Within r²SCAN, SrIr2Si2(100) surface [I4/mmm, No. 139] (8.2 Å thin film) (remark: doubtful) is found to have a work function Φ of 4.04 eV. Within HSEsol, substitutional W on the Ta site (W_Ta) in a sheet of TaMoS2Te2 (1/6 substitution) (remark: doubtful) is found to have a work function Φ of 5.01 eV. A (101) film of Sr2YCu3O6 (about 11 Å thick (on the ordered crystal's own axes), with Au for the outermost Cu) was studied in r²SCAN (remark: doubtful), where its work function Φ equals 4.73 eV. Within GGA-PBEsol, the (100) surface of Cu2NiAsS4 [I-42m] (5.2 Å film) is found to have a work function Φ of 5.15 eV. Within GGA-PBEsol, a (110) thin film of Co4Ni (approximately 8 Å thick, {210} in cubic notation, with copper replacing the outermost cobalt) is found to have a work function Φ of 4.40 eV. Within GGA-PBEsol, La2AgCu(110) surface [P4/mmm, No. 123] (13.1 Å thin film) is found to have a work function Φ of 2.86 eV. Within r²SCAN, CrSi2-type niobium digermanide(0001) surface (11.3 Å thin film) is found to have a work function Φ of 4.32 eV. Within GGA-PBEsol, the (100) surface of SrPdAgAs2 [P4/nmm] (8.8 Å film) is found to have a work function Φ of 4.07 eV. Within HSE, Rh5Co(10-10) surface [P-3m1, No. 164] (6.9 Å thin film) (remark: doubtful) is found to have a work function Φ of 4.63 eV. The (110) surface of Ir3PtAl4 [P4/mmm] (8.2 Å film) was studied in r2SCAN+SOC, where its work function Φ equals 5.05 eV. Within HSE, the (001) surface of Mn2Zn5 [C2/c] (10.2 Å film) (remark: not the ground state) is found to have a work function Φ of 3.74 eV. Within r²SCAN, a (11-20) thin film of RhCo3Pt (t ≈ 8 Å, outermost Rh atoms replaced with Cu) is found to have a work function Φ of 4.68 eV. TiCoSn(10-10) surface [P6_3/mmc, No. 194] (11.4 Å thin film) was studied in GGA-PBEsol, where its work function Φ equals 4.88 eV. The (110) surface of Hf2ZrC3 [I4/mmm] (4.6 Å film) was studied in HSE (remark: doubtful), where its work function Φ equals 3.15 eV. Within HISS+SOC, the (11-20) surface of HgP2 [Cm] (10.0 Å film) (remark: doubtful) is found to have a work function Φ of 4.65 eV. As measured, SiC (phase not stated) has a work function of 3.5 eV (effective Richardson value, thermionic emission). carborundum(010) surface [Amm2, No. 38] (15.7 Å thin film) was studied in PBEsol+D3, where its work function Φ equals 4.22 eV.